Calculations on TaNbN2 [Amm2] with MACE-MPA-0 (machine-learned potential) yield an energy relative to the Pmma order of 5.587 meV/atom.
With GFN1-xTB (tight binding), we obtain for SiGe [C2/c] an energy relative to the Pmma order of -1.892 meV/atom.